Computed values

pristine AlN (10-10) facet, surface Al atom (bonded to 4 N, and to Ga of the adsorbate; 1.0 Å below the adsorbate-free surface's top heavy atom) beside reacted GaMe3 (split into CH3Ga (on Al and N) and 2 × CH3 (on Al)), coverage 1.08 per nm² / r²SCAN ΔSCF on r²SCAN+rVV10 geometries (remark: its lab check passed, but had no case like this; other products may be lower) / E$_B$(Al 2p3/2) − E$_B$(substrate Al 2p3/2) 0.02 eV / Al 2p3/2 CLS in the initial-state approximation, relative to the substrate peak -0.02 eV / Al 2p3/2 XPS shift due to final-state effects, measured from the substrate's own peak 0.04 eV
HF adsorbed on the fluorinated wurtzite ZnO(10-10) surface with a surface F density of 11.9 nm⁻², coverage 0.75 per nm², intact / rev-vdW-DF2//r²SCAN+rVV10 (remark: not checked against measurements; the surface is metastable, as it has a lower form; at best metastable, as a reacted form is lower in r2SCAN+rVV10) / E$_{ads}$ (negative for stable adsorption) -0.41 eV
gas-phase dissociative electron attachment e⁻ + ReMe4 → ReMe3 + CH3⁻ / r²SCAN-D4//ωB97X-D3(BJ) (remark: not checked against measurements) / reaction threshold energy from thermochemistry at 0 K 2.70 eV
polar orthorhombic (Pca21) HfO2 with Y on 12.5% of the cation sites and compensating vacancies on 3.12% of the O sites, (001) film at 0% biaxial strain, one quasi-random Hf28Y4O62 cell, single domain, axis 1 the long one and 3 along the polarization as counted from fluorite / PBEsol (remark: not checked against measurements) / elastic constant C$_{44}$ 75 GPa / elastic constant C$_{55}$ 59 GPa / elastic constant C$_{66}$ 101 GPa
gas-phase reaction AsMe2(NMe2) → AsMe2 + NMe2 / a collision-limit estimate on PBE0-D3(BJ) (remark: not checked against measurements) / log10 of an upper bound on the high-pressure rate constant in s⁻¹ at 200 °C -5.5 / log10 of an upper bound on the high-pressure rate constant in s⁻¹ at 300 °C -1.2 / log10 of an upper bound on the high-pressure rate constant in s⁻¹ at 400 °C 1.8
gas-phase reaction ZnMeI → ZnMe + I / a collision-limit estimate on r²SCAN-D4//PBE0-D3(BJ) (remark: not checked against measurements) / log10 of an upper bound on the high-pressure rate constant in s⁻¹ at 200 °C -20.1 / log10 of an upper bound on the high-pressure rate constant in s⁻¹ at 300 °C -13.8 / log10 of an upper bound on the high-pressure rate constant in s⁻¹ at 400 °C -9.3
MoO(N(CH$_3$)$_2$) on Mo(111) / r²SCAN+rVV10//rev-vdW-DF2 (remark: the same calculation in rev-vdW-DF2 missed its lab check) / formation energy relative to Mo(s), CH$_4$(g), NH$_3$(g), H$_2$O(g) and H$_2$(g) -1.08 eV
dissociation of gas-phase SbH$_2$⁺ into SbH⁺ and H / ωB97M-V//ωB97X-D3(BJ) (remark: not checked against measurements) / reaction energy for dissociation at 0 K 2.57 eV
monoclinic Al$_7$BN$_8$ [Cm], As$_{Al}$, an ordered alloy, on the 4b site with 4 N neighbours at a mean 1.90 Å / r²SCAN with HSE06 band edges (remark: such peaks were too low in GaN) / free-to-bound emission peak (radiative hole capture, initial q = 0) 1.90 eV
α-cristobalite SiO2(101) with 4.9 single silanols per nm², C atom (in C9H24N3Zr; bonded to 3 H and N; 3.3 Å above the adsorbate-free surface's top heavy atom) of the adsorbed product of the step O-H* + Zr(NEtMe)4 → O-Zr(NEtMe)3* + HNEtMe, coverage 0.61 per nm² / r²SCAN+rVV10 (remark: the product may have lower forms) / C-H bond distance 1.10 Å / C-N bond distance 1.45 Å
reaction [Ga(H$_2$O)$_6$]³⁺ + H$_2$PO$_4$⁻ ⇌ [Ga(H$_2$PO$_4$)(H$_2$O)$_5$]²⁺ + H$_2$O in aqueous solution, ligand, in any protonation state: phosphate / ωB97M-V/SMD//B3LYP-D4 with 12 explicit outer waters plus a DLPNO-CCSD(T) correction found without them (remark: the same calculation in ωB97M-V/SMD missed its lab check; the method's mean absolute error on like measurements is 2.3 log units) / base-10 logarithm of the binding constant K at 25 °C 3.7
interstitial hydrogen in amorphous InGaZnO$_4$ quenched at 270 K/ps, 168-atom sample no. 7 / HSE06 + transition-state theory with r²SCAN prefactors (remark: a learned potential made the glass; the activation energy is too high, to judge by measurements) / log10 D (cm²/s) at 100 °C, q = +1 -18.1 / log10 D (cm²/s) at 200 °C, q = +1 -14.4 / log10 D (cm²/s) at 300 °C, q = +1 -12.0 / log10 D (cm²/s) at 400 °C, q = +1 -10.4
F_O in amorphous In-Ga oxide (In:Ga = 3:1), at an O site originally bonded to Ga at 1.82 Å, In at 2.23 Å, In at 2.24 Å / HSE06 (relaxed in HSE06) (remark: a learned potential made the glass; not checked against measurements; one site in one model) / (-/+) thermodynamic transition level below the conduction band edge -1.45 eV
GeO$_2$ (amorphous), reaction Ge-O + H2O → Ge-OH + H-O of one molecule with one Ge-O bond, mean over 3 typical bonds / PBE0-D3(BJ) on r²SCAN+rVV10 geometries (remark: barely checked against measurements; a learned potential made the glass; probably about 0.2 eV too low, to judge by coupled cluster on molecules; at some sites the attacked bond doesn't fully break; at some sites it includes the molecule's move from another atom, where it may react more easily) / barrier height from the molecule's lowest-energy configuration adjacent to the bond 1.45 eV
initially bare Ge(100), with buckled dimers (p(2×2)), after adsorbing 4.7 Cl per nm², removal of one surface atom as GeCl2(g), 1.28 nm² cell / r²SCAN+rVV10 (remark: not checked against measurements; an upper bound) / removal energy at the easiest site found, with any ligands taken from the surface 3.61 eV
C on Si's site with added H near the interface of SiO2 on the polar faces of 4H-SiC, 5.8 Å into the 4H-SiC from interface 1, the Si face, (0001), of 4H-SiC against SiO2 / HSE06 (remark: one site in one model; the passivant doesn't stay bonded at the defect; this method missed its lab check) / isotropic C-13 hyperfine coupling of the atom with the most spin at charge state 0 98.1 MHz
one Sn atom on free-standing monolayer h-BN with a 21.8° tilt boundary of pentagons and heptagons, with N-N bonds, where it lands from above, in a periodic sheet of 96 atoms / r²SCAN+rVV10 (remark: the cell has a second, opposite boundary) / absolute HOMO level on the vacuum scale, atom side -5.26 eV / LUMO energy relative to the vacuum level on the atom's side -3.01 eV
a 2-atom Pt cluster on Ru(0001), unreacted with the surface / RPBE (remark: the same calculation in r2SCAN+rVV10 missed its lab check) / energy of the heaped or upright form less the flat-lying form 2.21 eV
bare W(110) surface, reaction Mo(CO)6 → Mo(CO)5* + CO* at a full inhibitor layer of (dimethylamino)trimethylsilane (bound by SiMe3(NMe2) → SiC5H14N* + ½ H2; 2.0 per nm²), less one molecule per cell,, 1.48 nm² cell, gas at 10 Pa / transition-state theory on optB88-vdW//r²SCAN+rVV10 (remark: not checked against measurements; an upper limit; with estimated vibrations) / log10 of the reactive sticking probability at 250 °C 0.0
the reaction TiCl3* → TiCl2* + Cl* on N/Ti-terminated TiN(100) / harmonic transition-state theory on r²SCAN+rVV10//rev-vdW-DF2 (remark: the same calculation in rev-vdW-DF2 missed its lab check on barriers) / log10 k$_{fwd}$ (s⁻¹) at 200 °C 2.2 / log10 k$_{fwd}$ (s⁻¹) at 300 °C 4.0 / log10 k$_{fwd}$ (s⁻¹) at 400 °C 5.3 / log₁₀(k_−1/s⁻¹), reverse step, per site with θ = 1 for each reacting adsorbate, T = 300 °C 8.5
beta-Ga2O3 [C2/m], P on Ga's site, charge +2, at a 4-fold site of Ga, Cs symmetry, local vibrational mode: the 3rd highest of 4 / RPBE at r²SCAN's lattice (remark: its lab check passed, but had no case like this) / harmonic wavenumber 940 cm^-1
wurtzite GaN [P63mc], Sc on Ga's site next to a vacancy of N, net spin 0 μB at charge +1 and 1 μB at charge 0 / HSE06 (remark: such values missed their lab check) / Franck–Condon relaxation energy in charge state +1 after a vertical transition from charge state 0 0.65 eV / Huang–Rhys factor in charge state +1, starting from the geometry of charge state 0 20 / 1D effective phonon energy ħΩ, charge +1, +1/0 CCD 28 meV / Franck–Condon relaxation energy in charge state 0 after a vertical transition from charge state +1 0.64 eV / Huang–Rhys factor in charge state 0, starting from the geometry of charge state +1 19 / 1D effective phonon energy ħΩ, charge 0, +1/0 CCD 29 meV
amorphous Si4O5N2, reaction Si-O + HF → Si-F + H-O of one molecule with one Si-O bond, at one 1.59 Å bond picked as typical, with the attacked Si bonded to 4 O, and the leaving O to 2 Si at an angle of 128° to the bond / r²SCAN on r²SCAN+rVV10 geometries (remark: barely checked against measurements; a learned potential made the glass; probably about 0.2 eV too low, to judge by coupled cluster on molecules; the attacked bond doesn't fully break; a higher saddle may lie on the way) / energy of the activated complex relative to the free gas and the bare glass 1.28 eV / barrier height from the molecule's lowest-energy configuration adjacent to the bond 1.54 eV
Al(CH$_3$CH(CH$_2$)CH$_3$)2(acac)/CoAl(110) (Al/Co-terminated), acac: acetylacetonate / rev-vdW-DF2 (remark: this method missed its lab check) / adsorption energy (negative values indicate binding) -2.07 eV / energy of formation from Al(s), CH$_4$(g), H$_2$O(g) and H$_2$(g) 6.48 eV
β-Si3N4(0001) with 6.0 Si-H and 6.0 NH per nm², reaction aniline → NHPh* + H* (by N-H scission, opening one of the surface's Si-N bonds), 1.50 nm² cell, gas at 10 Pa / transition-state theory on rev-vdW-DF2//r²SCAN+rVV10 (remark: this method missed its lab check on sticking probabilities; the product can fall back, so it assumes a further step that takes 1 s; with estimated vibrations) / log10(r$_{net}$ / s⁻¹) per site at 150 °C, competing reactions neglected -27.5 / log10(r$_{net}$ / s⁻¹) per site at 250 °C, competing reactions neglected -24.9 / log10(r$_{net}$ / s⁻¹) per site at 350 °C, competing reactions neglected -23.1 / log10(r$_{net}$ / s⁻¹) per site at 450 °C, competing reactions neglected -21.8
the reaction MoH2(cyclo[CCHCHCHCH])(Cp)* → MoH2(Cp)* + cyclo[CCHCHCHCH]* on Si-terminated tetragonal MoSi2(112) / rev-vdW-DF2 (remark: this method missed its lab check; the barrier may be far too high, as the path may not begin at the reactant's lowest pose; an earlier saddle may be higher; no saddle, and the path may rise further) / energy of the highest point on the proposed path relative to the adsorbed reactant 1.09 eV
TaCl$_5$ adsorbate on the clean (111) surface of rhodium, coverage 1.01 per nm², intact / rev-vdW-DF2 (remark: the same calculation in r2SCAN+rVV10 missed its lab check) / E$_{ads}$ (negative for stable adsorption) -2.99 eV
zinc blende boron phosphide [F-43m], Fe$_{i}$, with the pure elements as reservoirs / rev-vdW-DF2 with HSE06 band edges (remark: a lower state may be missing; not checked against measurements) / formation energy with the Fermi level at midgap 3.14 eV / stable charge state q at midgap E$_F$ 0.00 e
H-covered Si(100)-p(2×1) with all dimers doubly occupied (one H per dimer Si), reacted MeCHO (turned into C2H5O (with H from the slab, on Si)), coverage 0.85 per nm² / r²SCAN on r²SCAN+rVV10 geometries (remark: other products may be lower) / ΔE$_{vac}$ relative to the adsorbate-free surface -0.09 eV
one Sb atom on free-standing monolayer 1H-WSe2 with O in place of one Se of the upper face / rev-vdW-DF2 on r²SCAN+rVV10 geometries (remark: not checked against measurements; assumes that the spin changes freely) / crossing barrier from the upper face to the lower face, with the landed adatom as initial state 5.04 eV / penetration barrier from below, relative to the landing site 4.90 eV
Ga-Zn-O in the amorphous phase (Ga:Zn at. ratio 1:5), O atom (bonded to 1 Ga and 3 Zn; 3.40 Å from the defect) at interstitial H (charge +1; as a hydroxyl; nearest metals Zn at 2.4 Å, Zn at 2.4 Å, Zn at 2.6 Å, Zn at 2.8 Å and Zn at 2.8 Å) / r²SCAN (remark: not checked against measurements; a learned potential made the glass; includes a lasting rearrangement of the glass; without the cell's charged background, about 0.2 eV higher per unit of positive charge; with the core hole its sign may differ) / O 1s binding energy shift in the initial-state approximation, relative to the O mean in the pristine film 0.71 eV / initial-state ΔBE(O 1s) vs. the same atom without the defect 0.34 eV
monolayer BN on a polar monolayer of α-In2Se3-type Ga2Se3, √7×√7 on √3×√3 cells, rotated by 11°, the polar layer strained to fit, the polar layer's dipole towards BN, which lies on its fourfold side / rev-vdW-DF2 (remark: not checked against measurements) / VBM relative to the vacuum level above -4.990 eV / conduction band edge E$_c$ relative to the vacuum level on the upper side -4.113 eV